Simulation summary

Task: estimate the hybrid DFT (HSE06) result for orthorhombic Ti5CaO11 (Pnma).
Answer: atomic volume 11.8 Å3/atom

Q: What does hybrid DFT (HSE06) give for hexagonal GaI3O9 (P6_3)?
A: The smallest vertical energy difference, up to 5 eV, between the electron band and the next band near the conduction band edge in HSE06 is 0.13 eV.

Q: What does DFT (r2SCAN) give for orthorhombic MoTa2Ti3B4 (Amm2)?
A: The enthalpy of formation is -0.71 eV atom⁻¹.

Task: estimate the DFT (r2SCAN) result for a neutral N vacancy in SrZn2N2 (P-3m1) (remark: unsure).
Answer: change in net spin moment caused by a single vacancy 0.00 μB

Q: What does hybrid DFT (HSE06) give for Sc31SbO32(O2)16 (Cm)?
A: The calculated SOC-corrected band gap is 3.63 eV.

Task: estimate the HSE06 with spin-orbit coupling where it matters, at 300 K result for Tl2Pt2O7 (Fd-3m).
Answer: HSE06 electron DOS mass 0.45 m0

Task: estimate the r2SCAN, against HSE06's band edges result for an interstitial zinc atom in orthorhombic Sc6Ba5O14 (Cmc2_1).
Answer: position of the defect's donor level below E_CBM 1.53 eV, energy of the defect's acceptor level (E_VBM = 0) 4.57 eV and energy separation between the deepest defect level and the nearest band edge 1.53 eV

Q: What does DFT (r2SCAN) give for monoclinic CoMn3P4 (Pm)?
A: The maximum local magnetic moment is 2.36 μB, the saturation magnetic polarisation J_s is 0.00 T, the abs((N_↑ − N_↓)/(N_↑ + N_↓)) at E_F is 0.00 % and the energy of the lowest non-ferromagnetic order relative to the ferromagnetic state is -29 meV per magnetic atom.

Q: What does DFT (r2SCAN) give for orthorhombic AlIn2Pd5 (Pbam)?
A: The density is 10.28 g/cm³, the energy relative to competing phases is 4 meV atom⁻¹, the atomisation energy per atom is 4.28 eV atom⁻¹ and the Fermi-level density of states is 0.35 per eV per atom.

Q: What does DFT (r2SCAN) give for hexagonal CuCaAs (P6_3/mmc)?
A: The net spin moment is 0.00 μ_B/atom.

Q: What does DFT (r2SCAN) give for orthorhombic Al5Cu2Ca (Immm)?
A: The net spin moment is 0.00 μ_B/atom.

Task: estimate the the study of adsorption in HSE06+D4 (starting from r2SCAN+rVV10's structures) result for the (001) facet of triclinic ordered Ag2Te0.5Se2.5 (P-1) (slab: large).
Answer: adsorption energy E_ads of CO calculated using HSE06 with the D4 dispersion correction -0.16 eV

Task: estimate the DFT (PBEsol) result for the (10-11) facet of hexagonal Ni4CaB (P6/mmm) (spin-restricted).
Answer: work function 3.73 eV

Q: What does r2SCAN+rVV10 give for monoclinic In3YN4 (Cm)?
A: The enthalpy of formation is -0.53 eV atom⁻¹.

Task: estimate the DFT (r2SCAN) result for a neutral oxygen vacancy in langasite-type NbGa3Ca3Si2O14.
Answer: change in net spin moment caused by a single vacancy 0.00 μB

Task: estimate the r2SCAN+rVV10 result for monoclinic ZnSr2TeO6 (C2/m).
Answer: degree of elongation of the equilibrium particle shape 1.01, flatness of the crystal's equilibrium form 1.06, percentage area of the main crystallographic form in the equilibrium habit 23 %, weighted surface energy of the Wulff shape 1.36 J/m2, formation energy E_f of 5 nm NPs -2.175 eV atom⁻¹ and ECS sphericity 0.952

Q: What does r2SCAN+rVV10 give for GaAl3Sb4 (P-43m)?
A: The shear elastic modulus is 33 GPa and the Young's modulus E is 82 GPa.

Task: estimate the r2SCANh result for cubic AlIn31N32 (Pm-3m).
Answer: density 8.48 g/cm³ and energy relative to competing phases 192 meV atom⁻¹

Task: estimate the hybrid DFT (HSE06) result for SrHfO3 (Pnma).
Answer: smallest vertical energy difference, up to 5 eV, between the electron band and the next band near the conduction band edge in HSE06 0.03 eV

Q: What does r2SCANh give for Ca16TiGe15O48 (P-1)?
A: The calculated SOC-corrected band gap is 4.07 eV, the density is 5.13 g/cm³ and the energy relative to competing phases is 58 meV atom⁻¹.

Q: What does DFT (r2SCAN) give for triclinic AlGa7Si8O28 (P1)?
A: The density is 4.12 g/cm³, the energy relative to competing phases is 34 meV atom⁻¹ and the atomisation energy per atom is 5.82 eV atom⁻¹.

Q: What does DFT (r2SCAN) give for the (010) surface of TiNb2O7 (Cm)?
A: The surface formation energy is 0.88 J/m2.

Q: What does the study of doping limits (r2SCAN, against HSE06's band edges) give for SrTbF5 (P21/c)?
A: The CBM energy minus n-type Fermi-level pinning energy is 1.18 eV.

Q: What does DFT (r2SCAN) give for rhombohedral Co8Zr3Li (R3m)?
A: The net spin moment is 0.74 μ_B/atom.